Computed values

GaB4As5 [Imm2], (100) surface, 3.5 Å film / GGA-PBEsol / surface energy γ: 0.9 J/m^2
orthorhombic BaCaZnAs<sub>2</sub> (110) [Cmc2<sub>1</sub>], t<sub>film</sub> = 4.2 Å / TM (remark: doubtful: it includes the strain energy of another functional's geometry) / surface energy γ: 0.8 J/m^2
Mg2La3Pt2AuIn [Amm2], (010) surface, 6.6 Å film / r²SCAN / surface energy γ: 1.1 J/m^2
tetragonal Np (100) [P4/nmm], t<sub>film</sub> = 11.4 Å / LDA+SOC (remark: doubtful: it includes the strain energy of another functional's geometry) / surface energy γ: 2.4 J/m^2
tetragonal MgHfBi (100) [P4/nmm], t<sub>film</sub> = 10.8 Å / vdW-DF3-opt1 (remark: doubtful: it includes the strain energy of another functional's geometry) / surface energy γ: 1.2 J/m^2
Mn2TiSe4 [Cm], (010) surface, 7.0 Å film / r²SCAN / surface energy γ: 0.4 J/m^2
cubic RuCuZn<sub>2</sub> (110) [Fm-3m], t<sub>film</sub> = 8.3 Å / r²SCAN / surface energy γ: 1.6 J/m^2
K2NiF4-type Ca<sub>2</sub>SiO<sub>4</sub> (100) [I4/mmm], t<sub>film</sub> = 3.6 Å / PET-OMat-S (machine-learned potential) / surface energy γ: 0.9 J/m^2
LaSc2Al3 [P4/mmm], (110) surface, 9.8 Å film / HSE12s+SOC (remark: doubtful: it includes the strain energy of another functional's geometry) / surface energy γ: 1.1 J/m^2
rhombohedral RhCu<sub>5</sub> (10-10) [R32], t<sub>film</sub> = 7.6 Å / HSE12 (remark: doubtful: it includes the strain energy of another functional's geometry) / surface energy γ: 1.6 J/m^2
C14 Laves phase LuRe<sub>2</sub> (10-10), t<sub>film</sub> = 4.6 Å / HSE (remark: doubtful: it includes the strain energy of another functional's geometry) / surface energy γ: 2.6 J/m^2
hexagonal WCo<sub>5</sub> (10-10) [P-62m], t<sub>film</sub> = 7.5 Å / GGA-PBEsol / surface energy γ: 3.3 J/m^2
orthorhombic Pd<sub>5</sub>Au (100) [Cmmm], t<sub>film</sub> = 7.8 Å / EAM (force field) / surface energy γ: 1.5 J/m^2
orthorhombic ScPdSi (001) [Pnma], t<sub>film</sub> = 3.7 Å / r2SCAN+SOC / surface energy γ: 1.7 J/m^2
orthorhombic NbCo<sub>2</sub>B<sub>2</sub> (010) [Cmc2<sub>1</sub>], t<sub>film</sub> = 14.2 Å / r²SCAN / surface energy γ: 3.3 J/m^2
orthorhombic CuPS (010) [Pnma], t<sub>film</sub> = 7.1 Å / GGA-PBEsol / surface energy γ: 0.6 J/m^2